{"formula": "Y₄ZrN₅", "sg": "I4/m, tetragonal", "xc": "DFT (LDA)", "magnetic moment [μ_B/atom]": 0.00}
{"formula": "Cu₆NbO₈", "sg": "I422, tetragonal", "xc": "DFT (r2SCAN)", "magnetic moment [μ_B/atom]": 0.00}
{"formula": "Ag₇Cd₄ZnGe₄S₁₆", "sg": "P1, triclinic", "xc": "r2SCANh", "magnetic moment [μ_B/atom]": 0.02}
{"formula": "W₃B₂", "sg": "P4/mbm, tetragonal", "xc": "DFT (r2SCAN)", "magnetic moment [μ_B/atom]": 0.00}
{"formula": "Pb₁₅Zr₁₆TiO₄₈", "sg": "P1, triclinic", "xc": "DFT (r2SCAN)", "remark": "the magnetic order is undecided", "magnetic moment [μ_B/atom]": 0.03}
{"formula": "Ag2CdSiSe2S2", "sg": "C2", "xc": "DFT (r2SCAN)", "magnetic moment [μ_B/atom]": 0.00}
{"formula": "HfNbGe", "sg": "I4/mmm", "xc": "DFT (r2SCAN)", "magnetic moment [μ_B/atom]": 0.00}
{"formula": "Ca₂₃ZnSn₄O₃₂", "sg": "Cmmm, orthorhombic", "xc": "DFT-PBEsol", "magnetic moment [μ_B/atom]": 0.00}
{"formula": "AuIn₃₁Sb₃₂", "sg": "P4̄3m, cubic", "xc": "r2SCAN+rVV10", "magnetic moment [μ_B/atom]": 0.00}
{"formula": "Zr₃₆TaGe₁₇N₁₈", "sg": "P6̄m2, hexagonal", "xc": "DFT-PBEsol", "magnetic moment [μ_B/atom]": 0.00}
{"formula": "CoGa₃₅N₃₆", "sg": "P3m1, trigonal", "xc": "DFT (r2SCAN)", "magnetic moment [μ_B/atom]": 0.00}
{"formula": "Hf3TaAl2C2", "sg": "P3m1", "xc": "DFT (r2SCAN)", "magnetic moment [μ_B/atom]": 0.00}
{"formula": "YBiGeO₅", "sg": "Pbca, orthorhombic", "xc": "DFT (r2SCAN)", "magnetic moment [μ_B/atom]": 0.00}
{"formula": "Ca2Rh5B4", "sg": "Fmmm", "xc": "DFT (r2SCAN)", "magnetic moment [μ_B/atom]": 0.00}
{"formula": "HgNb15N16", "sg": "Fmm2", "xc": "DFT (r2SCAN)", "magnetic moment [μ_B/atom]": 0.00}
{"formula": "Ag2ZrTe3", "sg": "C2/m", "xc": "DFT (r2SCAN)", "magnetic moment [μ_B/atom]": 0.00}
{"formula": "Zr₄PS₅", "sg": "C2/m, monoclinic", "xc": "DFT (r2SCAN)", "magnetic moment [μ_B/atom]": 0.00}
{"formula": "Hg3Cd8MnTe12", "sg": "P1", "xc": "r2SCAN+rVV10", "magnetic moment [μ_B/atom]": 0.00}
{"formula": "Ti₂Sn₃O₁₀", "sg": "P4̄2₁m, tetragonal", "xc": "r2SCAN+rVV10", "magnetic moment [μ_B/atom]": 0.00}
{"formula": "Zr₂TaFe₈Al", "sg": "R3m, rhombohedral", "xc": "DFT (r2SCAN)", "magnetic moment [μ_B/atom]": 1.27}
{"formula": "Cu₈Sn", "sg": "I4/mmm, tetragonal", "xc": "DFT (r2SCAN)", "magnetic moment [μ_B/atom]": 0.00}
{"formula": "Ba₂PrGaS₅", "sg": "Ima2, orthorhombic", "xc": "DFT (r2SCAN)", "remark": "4f moments left out", "magnetic moment [μ_B/atom]": 0.00}
{"formula": "AlB2-type VB2", "sg": "P6/mmm", "xc": "DFT-PBEsol", "magnetic moment [μ_B/atom]": 0.00}
{"formula": "Sc₃C₂", "sg": "R3̄m, rhombohedral", "xc": "r2SCAN+rVV10", "magnetic moment [μ_B/atom]": 0.00}